DFT results

SnGeSi6 (Pm), +2.25% shear strain between [100] and [001] by r2SCAN meta-GGA -> mean distance to the nearest neighbour 2.386 Å, shortest distance from Ge to its first shell of neighbours 2.418 Å, longest distance from Ge to its first shell of neighbours 2.613 Å
AgGa3As2Se2 (#115), under biaxial strain of +1.2% in the (110) plane by DFT-LDA -> volume 23.3 Å³/atom